Q: What does HSE06 give for monoclinic Cd3HgSTe3 in Pm (at a pressure of 1.5 GPa)?
A: The calculated band gap is 1.0 eV.

Task: estimate the HSE06 result for triclinic Bi2In2OS5 in P1 (biaxial ε∥ = -2.25%, (010) plane).
Answer: calculated band gap 1.9 eV

Q: What does r2SCAN give for In5PAs4 in I-4?
A: The calculated band gap is 0.3 eV.

Q: What does r2SCAN give for trigonal Al4In2P3Sb3 in P3m1 (biaxial ε∥ = -2%, (11-20) plane)?
A: The calculated band gap is 0.0 eV.

Task: estimate the HSE06 result for tetragonal GeO4Sn in I-4m2 (biaxial ε∥ = +2%, (001) plane).
Answer: calculated band gap 3.1 eV

Q: What does HSE06 give for monoclinic Mg6SSe2Te3 in Pm (biaxial ε∥ = +1.2%, (100) plane)?
A: The calculated band gap is 2.8 eV.

Q: What does HSE06 give for Ag2B2SeTe3 in C2 (+3% biaxial strain in the (001) plane, other dimensions held)?
A: The calculated band gap is 1.8 eV.

Task: estimate the HSE06 result for orthorhombic NiPdV4 in Cmmm.
Answer: calculated band gap 0.0 eV